{"compound": "CsK2RbAu2P2", "space_group": "Pm, monoclinic", "method": "r²SCAN", "average bond length from Cs to its 15 closest atoms [Å]": 3.783, "average bond length from K to its 15 closest atoms [Å]": 3.789}